Calculated properties

At the PBE+D3 level, TiAl3-type VPt3 shows a spin moment at the V site of 0.74 μ_B and a spin moment at the Pt site of 0.04 μ_B. In experiments on VPt3 (phase not stated), the ordered moment is 1 μB (for V, 1.7 K, atomically ordered).
At the BEEF-vdW level, zinc-blende HgSe in F-43m shows a zone-center TO phonon frequency of 103 cm^-1. When HgSe (F-43m) is measured, the zone-centre TO phonon is 130 cm⁻¹ (zinc blende, 298 K, resonance Raman scattering).